DFT results

Crystal, Symmetry, System, Method, Remark, Result
Sr2UNiO6, Fm-3m, -, r2SCAN, doubtful, hole effective mass (harmonic mean over directions) 1.555 m0
Ta₂MoCo(110) surface, "P4/mmm, No. 123", 6.7 Å thick film, vdW-DF-C09, doubtful: it includes the strain energy of another functional's geometry, E_surf 3.11 J/m²
theta-CuGa₂(001) surface, -, 11.5 Å thick film, LDA, doubtful, work function Φ 4.92 eV
FePd₃(11-20) surface, "R-3m, No. 166", 5.4 Å thick film, LDA, -, work function Φ 5.00 eV